Calculated properties

monoclinic ZrO2 (space group P21/c), Cu on Zr's site, charge +2, spin 3/2, about C1 symmetry, nucleus: O with 3 Zr at 2.08 to 2.16 Å, 6.09 Å from the atom with the most spin
functional: r2SCAN on HSE06 geometries
remark: a lower, rearranged state exists; the ground state is unsure; in a test radical the isotropic part was over 25% off the all-electron value
¹⁷O isotropic hyperfine coupling constant: -3.97 MHz
¹⁷O anisotropic HFCC A_aniso (A∥ = A_iso + 2A_aniso): -3.79 MHz

gas-phase reaction Zr(MeCp)Et3 → Zr(MeCp)HEt2 + C2H4
functional: ωB97M(2)//ωB97M-V
remark: not checked against measurements; the saddle lies below the separated products
ΔH^‡(298 K), single step: 95.4 kJ mol⁻¹

O₂(ads) on TiN(111) with oxygen termination (1 ML, next nitrogen sites) and an H:O ratio of 1:3 in the terminating layer, H being bound to O, coverage 1.08 per nm², intact
functional: r2SCAN+rVV10
remark: an idealized termination; at best metastable, as a reacted form is lower in r2SCAN+rVV10; a bond of the surface opens
substrate deformation energy E_def,sub: 3.25 eV
ΔE_def of the adsorbate: 1.42 eV
interaction energy between the distorted adsorbate and distorted surface: -7.04 eV
nonlocal dispersion contribution to the adsorption energy: 0.01 eV
ΔE_ZPE on adsorption: 0.05 eV
ω_max of the adsorbate (harmonic): 959 cm⁻¹

NbCl₂(ads) → NbCl(ads) + Cl(ads) on Si-terminated NbSi₂(10-12)
functional: rev-vdW-DF2
remark: this method puts whole depositions too far uphill; the surface itself rearranges
ΔEr (each adsorbed species calculated separately): -0.12 eV

normal Si-Si bond close to the Si(001)/SiO₂ interface in model 3, 1.6 Å into the Si from interface 1, total charge 0, reaction: Si-Si + HF → Si-F + H-Si
functional: RPBE + transition-state theory with a kT/h prefactor
remark: one path at one site in one model; an end point may not be fully relaxed; not checked against measurements
log10 kf (kf in s⁻¹, ZPE-corrected) at 125 °C: -7.9
log10 kf (kf in s⁻¹, ZPE-corrected) at 400 °C: 0.9
zero-point-corrected log10 of the reverse reaction rate in s⁻¹ at 125 °C: -8.7
zero-point-corrected log10 of the reverse reaction rate in s⁻¹ at 400 °C: 0.4

Si (space group Fd-3m), interstitial O at the Lomer edge dislocation, Burgers vector 1/2⟨110⟩, line along ⟨110⟩, glide plane (001), core structure: 5/7 ring, one defect per 15.4 Å of line
functional: HSE06 on r2SCAN geometries
remark: the same calculation in r2SCAN missed its lab check; the crystal between the cell's cores is strongly sheared
defect–dislocation binding energy for q = 0, positive for attraction: 1.53 eV

monoclinic HfO2 (space group P21/c), interstitial C, net spin 0 μB at charge +4 and 1 μB at charge +3, in a metastable form at charge +4
functional: HSE06 hybrid DFT
remark: one charge is never the lowest (negative U)
configuration-coordinate difference ΔQ between the q = +4 and q = +3 equilibrium geometries: 3.22 amu^½ Å
largest single-atom relaxation between charge states +4 and +3: 0.40 angstrom

the reaction SiH2F* → SiHF* + H* on Si-terminated IrSi(011) (axes b < a < c)
functional: r2SCAN+rVV10//rev-vdW-DF2
remark: not checked against measurements
ΔEr (each adsorbed species calculated separately): -0.41 eV